First-principles data

Q: What does HSE06 give for O interstitial in low-density amorphous InGaZnO4 (5.53 g/cm³) (at a site where it rests at charge 0 as a peroxide ion, with O bonded to Ga at 1.86 Å, and O bonded to Zn at 2.12 Å, Zn at 2.14 Å, In at 2.22 Å, Fermi level at the conduction band minimum, against ½O2) (remark: a learned potential made the glass; not checked against measurements, and a related check on crystals missed; a single hole may be bound too weakly; one site in one model)?
A: The E_form, charge state -1 is 0.73 eV.